| compound | symmetry | theory | E_g (r2SCAN, no SOC) [eV] | measured |
|---|---|---|---|---|
| CsSrScBr6 | P-31c | r2SCAN | 3.95 | - |
| Ca₂Al₂SnSi₆O₁₈(OH)₂·2H₂O | P2₁/c | r2SCAN | 5.24 | - |
| BiLiOSr₂ | P4/mmm | r2SCAN | 0.31 | - |
| Ag₂F₈GeHg | P2/m | r2SCAN | 1.35 | - |
| KGaW2O8 | P-3m1 | r2SCAN | 5.18 | - |
| CuO₂RbTl₂ | Pnnm | r2SCAN | 0.50 | - |
| Cl₈K₂RhTl | P2/m | r2SCAN | 1.42 | - |
| Ba₂Te₄Ti | P2₁/m | r2SCAN | 1.44 | - |
| C7H8AuBrN2 | P-1 | r2SCAN | 3.50 | - |
| LiIrPbH6 | F-43m | r2SCAN | 2.19 | - |
| CsBePO4 | Pnma | r2SCAN | 6.06 | - |
| Ag₂Cs₂S₄Th | C2/m | r2SCAN | 1.86 | - |
| C₆H₁₂N₂S₄ | C2/m | r2SCAN | 2.53 | - |
| HI₂Lu | P6₃/mmc | r2SCAN | 3.19 | - |
| At₆LiRb₂Y | Fm3̄m | r2SCAN | 2.98 | - |
| Br₃Li | R3̄m | r2SCAN | 1.37 | - |
| LaNaO₇P₂ | Pnma | r2SCAN | 5.40 | - |
| AgBiS₂ (silver bismuth disulfide) | R3̄m | r2SCAN | 0.79 | AgBiS2 (cubic distorted rocksalt, Fm-3m): optical gap 0.9 eV (bulk) |
| C₁₃H₁₅NO | P1̄ | r2SCAN | 3.74 | - |
| AgSbSnTe₃ | P2₁/m | r2SCAN | 0.38 | - |
| CaB3O3(OH)5·H2O | P-1 | r2SCAN | 6.33 | - |
| Ca₃H₁₀Rb₄ | I4/mmm | r2SCAN | 3.65 | - |
| CsRbTiTe3 | C2/m | r2SCAN | 0.89 | - |
| CaYAgSe3 | Cmcm | r2SCAN | 1.67 | - |
| Cd2ZnTe3 | Cc | r2SCAN | 1.38 | - |
| F₆PtSr | R3̄m | r2SCAN | 3.10 | - |
| GeSb₂Te₄ (GST-124) | Pbam | r2SCAN | 0.16 | - |
| C12H10N2O3 | P-1 | r2SCAN | 2.15 | - |
| Cd₂F₈GaNa | Cmmm | r2SCAN | 4.56 | - |
| C15H9BrCrO3 | P-1 | r2SCAN | 2.90 | - |
| C14H13NOS | P21 | r2SCAN | 3.41 | - |
| K₄P₄SnSr₂ | Cc | r2SCAN | 1.22 | - |